When ordered WTaSe0.5S0.5Te3 in Pm is calculated with GGA-PBEsol, the mean distance from Se to its 3 nearest neighbours is 2.632 Å and the mean distance from S to its 3 nearest neighbours is 2.499 Å. We ran rev-vdW-DF2 on PbZrSe$_2$S in Cm and found that its mean distance from Se to its 3 nearest neighbours is 2.759 Å. We ran r²SCAN+D3(BJ) on Hf2ZrSSe5 in Cm and found that its mean distance from Se to its 3 nearest neighbours is 2.670 Å. When Mo$_4$S$_5$Te$_2$Se in Pm is calculated with PBE+D3(BJ), the mean distance from Se to its 3 nearest neighbours is 2.518 Å and the mean distance from Te to its 3 nearest neighbours is 2.704 Å. We ran GGA-PBEsol on PbCd$_5$Se$_3$S$_2$Te in Cm and found that its mean distance from Se to its 3 nearest neighbours is 2.676 Å and its mean distance from S to its 3 nearest neighbours is 2.545 Å. We ran PBE+D3(BJ) on As$_2$SeS$_2$ in Cm and found that its mean distance from Se to its 3 nearest neighbours is 2.634 Å and its mean distance from S to its 3 nearest neighbours is 2.504 Å. We ran r²SCAN on Sn$_4$S$_5$TeSe$_2$ in Cm and found that its mean distance from Se to its 3 nearest neighbours is 2.722 Å and its mean distance from Te to its 3 nearest neighbours is 2.885 Å. We ran PBE+D3(BJ) on Sn4S6TeSe in Pm and found that its mean distance from Se to its 3 nearest neighbours is 2.718 Å and its mean distance from Te to its 3 nearest neighbours is 2.879 Å.